Calculated properties

Calculations on the Ga_Si–Ga_Si pair in c-Si (net spin 0 μB at charge 0 and 1 μB at charge -1) with DD-r²SCAN yield a configuration coordinate displacement ΔQ for the 0/-1 transition of 2.63 amu^½ Å and a max. atomic displacement, 0/-1 of 0.21 Å.

With r²SCAN, we obtain for the Al_Si–H_i pair in alpha-quartz SiO2 (space group P3221) (net spin 0 μB at charge 0 and 1 μB at charge -1) (remark: one charge is never the lowest (negative U)) a configuration coordinate displacement ΔQ for the 0/-1 transition of 3.71 amu^½ Å and a max. atomic displacement, 0/-1 of 1.42 Å.

With DD-r²SCAN, we obtain for a Pt_Al center in sapphire (Al2O3) (net spin 1 μB at charge -2 and 0 μB at charge -3) (remark: one charge is never the lowest (negative U)) a configuration coordinate displacement ΔQ for the -2/-3 transition of 5.26 amu^½ Å and a max. atomic displacement, -2/-3 of 0.34 Å.

Calculations on a V_As center in cubic BAs (space group F-43m) (net spin 0 μB at charge +1 and 1 μB at charge 0) with r²SCAN (remark: the same atoms are lower as another defect) yield a configuration coordinate displacement ΔQ for the +1/0 transition of 0.77 amu^½ Å and a max. atomic displacement, +1/0 of 0.04 Å.